Calculated properties

We ran GGA-PBEsol on laffittite (AgHgAsS3) (remark: doubtful) and found that its orientationally averaged effective hole mass (harmonic average) is 0.807 mₑ.
We ran GGA-PBE on rhombohedral YIn2GaO6 in R3, #146 (-2% uniaxial strain along [1-100]) (remark: doubtful) and found that its orientationally averaged effective hole mass (harmonic average) is 1.776 mₑ.